Calculated properties

DD-PBE0 gives F occupying the oxygen site in underdense a-InGaZnO4 (ρ = 5.24 g cm⁻³) (at an O site originally bonded to Ga at 1.87 Å, In at 2.11 Å, In at 2.15 Å) (remark: a learned potential made the glass; not checked against measurements; one site in one model; it settled at another place or with other bonds) a Fermi level, counted upwards from the conduction band minimum, at which the ion takes two electrons and parts into a neutral O vacancy and a distant ion (charge +1) of -0.35 eV.